formula  symmetry  case  theory  remark  work function [eV]
Ni4Zn  -  (110) film, about 12 Å thick ({210} on the underlying cubic axes), with Co for the outermost Ni  HISS  doubtful  3.88
USiS  P4/nmm  (100) surface plane, d_slab = 7.4 Å  r2SCAN  -  3.93
BaPd2Ge  R-3m  (11-20) surface, 8.7 Å film  rMS-RPBEl  -  3.00
Al2NiTa  P4/mmm  (110) surface plane, d_slab = 10.0 Å  PBEsol  -  4.41
Sr6Rh2Ag  P-31m  (11-20) surface, 14.7 Å film  BEEF-vdW  -  2.61
GaZnSr  Imm2  (100) surface plane, d_slab = 6.9 Å  PBEsol  -  3.26
PdPtSc2  Fm-3m  (110) surface plane, d_slab = 13.8 Å  r2SCAN+SOC  -  3.63
Al2Ti6O  P-3m1  (0001) surface plane, d_slab = 9.3 Å  HSE06  -  4.53
CoNiSi  Pnma  (001) surface, 10.5 Å film  r2SCAN  -  4.69
VSnS4  Pmn21  sheet, 2 layers  optB86b-vdW  doubtful: the cells may differ in a second way, such as a distortion that only some of them made, so their differences needn't come from the stated change  6.21
NiMn2Cr  P4/mmm  (110) surface plane, d_slab = 8.2 Å  optB88-vdW  doubtful  4.71
PdMgF4  Cmmm  (010) surface plane, d_slab = 6.7 Å  PBEsol  -  6.92
Ni2TaHf3  Fmm2  (110) surface plane, d_slab = 6.6 Å  r2SCAN  -  3.87
VTi2CN2  I4/mmm  (110) surface plane, d_slab = 8.3 Å  HSE06  -  3.18
NiFe2Te2  Ibam  2D slab, 1 layer thick  BEEF-vdW  -  4.42
ZnNi2V  P4/mmm  (110) surface plane, d_slab = 5.4 Å  PBEsol  -  4.60